Crystal, Space group, System, Method, Result
Sr3Cu2Cd2Sb4, P-3m1, -, r²SCAN+rVV10, me* (∥ ab) 0.44 m0; electron effective mass along c 2.7 m0
BaIn2As2, R-3m, -, r²SCAN+rVV10, volume 29.9 Å³/atom
RuRhPd, P4/nmm, -, r2SCAN, interband ε2 at 3 eV 17; interband ε2 at 5 eV 4.0
CaLaY2, R3m, -, r2SCAN, minimum lanthanum–yttrium bond distance d_min 3.65 angstrom; minimum Ca–Ca interatomic distance 3.72 angstrom
tetragonal gadolinium dicarbide, -, 155Gd Mössbauer spectrum, r2SCAN, Gd Mössbauer isomer shift with respect to a source in SmPd3 0.61 mm/s; Mössbauer quadrupole coupling of gadolinium -10.57 mm/s; principal EFG component Vzz at the Gd site -24.0 ×10²¹ V/m²; Gd-site field-gradient asymmetry parameter 0.00
Ca8PtSn2, C2/m, -, r2SCAN, 3d-projected local density of states at the Fermi level per eV per calcium atom 0.25; 5d-projected local density of states at the Fermi level per eV per platinum atom 0.080; 5s-projected local density of states at the Fermi level per eV per tin atom 0.005; 5p-projected local density of states at the Fermi level per eV per tin atom 0.086
ZrNb3V8, P3m1, -, r2SCAN, 4d-projected local density of states at the Fermi level per eV per zirconium atom 0.86; 4d-projected local density of states at the Fermi level per eV per niobium atom 0.77; 3d-projected local density of states at the Fermi level per eV per vanadium atom 1.15
NiPd4In, C2/m, -, r2SCAN, elastic stiffness C11 253 GPa; elastic stiffness C12 142 GPa; elastic stiffness C13 102 GPa; elastic stiffness C22 229 GPa; elastic stiffness C23 121 GPa; elastic stiffness C33 265 GPa